Simulation summary

We ran PBEsol on Ba₂ZrTe₄ in No. 139 (-0.8% (001) biaxial strain) and found that its a-axis lattice constant is 5.460 angstrom, its cell length c is 17.37 angstrom, its density is 5.618 g/cc, its average nearest-neighbour interatomic distance is 2.961 angstrom, its d_min(Zr–first shell) is 2.730 angstrom and its first-shell Zr bond distance (max.) is 2.913 angstrom.

When zincblende Si₀.₅Ge₀.₅ is calculated with GFN1-xTB (tight binding), the polycrystalline shear modulus in the Voigt-Reuss-Hill approximation is 38.98 GPa, the E_VRH is 99.93 GPa, the total-energy difference E − E_Cm is 18.43 meV/atom, the Poisson's ratio (Voigt–Reuss–Hill average) is 0.282 and the Vickers hardness (empirical model) is 5.886 GPa.